First-principles data

According to DFT-r2SCAN, Hf3PtN in Pnma has a magnetic moment per atom of 0.0 μ_B/atom. According to DFT-HSE06, CdPrCsTe<sub>3</sub> in Cmcm, orthorhombic (remark: 4f moments left out) has a magnetic moment per atom of 0.0 μ_B/atom. According to DFT-PBEsol, Hf5Si3 in P63/mcm has a magnetic moment per atom of 0.0 μ_B/atom. According to DFT-r2SCAN, ZrFe3Si2 in Pmmn has a magnetic moment per atom of 0.9 μ_B/atom. At the DFT-r2SCAN level, AlLaGe<sub>2</sub> in P-3m1, trigonal shows a magnetic moment per atom of 0.0 μ_B/atom. At the DFT-r2SCAN level, InRhTb in P-62m, hexagonal (remark: 4f moments left out) shows a magnetic moment per atom of 0.0 μ_B/atom. At the B3LYP level, TaNaO<sub>3</sub> in R-3c, rhombohedral shows a magnetic moment per atom of 0.0 μ_B/atom. At the DFT-r2SCAN level, Sc3PtSi3 in Pnma shows a magnetic moment per atom of 0.0 μ_B/atom.